r²SCAN predicts that Hf₄GeP in P4/mcc has a shear modulus of 105 GPa, a Young's modulus of elasticity of 255 GPa, a Poisson's ratio ν of 0.21, a calculated density of 12.3 g cm⁻³, an incompressibility K of 148 GPa and a universal anisotropy index A^U of 0.09.
r²SCAN predicts that BaAg₂Ga in P6₃/mmc has a bulk modulus B0 of 44 GPa.
r2SCAN+U shifted to the HSE06 gap gives YMnF₅ in C2/c a refractive index nc at 589 nm of 1.46, a refractive index for 589 nm light polarised parallel to the b-axis of 1.46 and a refractive index at 589 nm normal to the bc plane of 1.47.
HSE predicts that CeNCl in P4/nmm has a computed band gap Eg of 2.47 eV.
r²SCAN predicts that CsGaO2 in Pbca has a Cs 5p orbital occupancy per atom of 5.9, a centroid of the occupied Cs 5p PDOS (E_VBM = 0) of -6.92 eV, a Ga 4s orbital occupancy per atom of 0.5, a centroid of the occupied Ga 4s PDOS (E_VBM = 0) of -5.28 eV, a Ga 4p orbital occupancy per atom of 0.9 and a centroid of the occupied Ga 4p PDOS (E_VBM = 0) of -3.14 eV.
r²SCAN gives Li₂Pb₃US₆ in C2/m a modulus of the U atomic spin moment with SO coupling of 1.78 Bohr magnetons.
r²SCAN predicts that FePt6Au in P4/mmm (remark: metallic, and in good metals electrons carry most of the heat) has a K/μ of 3.66, a longitudinal speed of sound of 4.11 km/s, a speed of sound (transverse waves) of 1.84 km/s, a vm of 2.08 km/s, a Debye temperature θD of 249 K and a κL,min of 0.71 W/mK.
r2SCAN+rVV10 predicts that NaLiB2N2H10 in P-1 has a me* (DOS) of 2.5 m0, a conduction-band effective DOS at 300 K of 9.9e+19 cm^-3, a ΔE to next CB of 1.13 eV, a mh* of 2.9 m0, a hole DOS mass mdh of 6.3 m0 and a Nv at 300 K of 4e+20 cm^-3.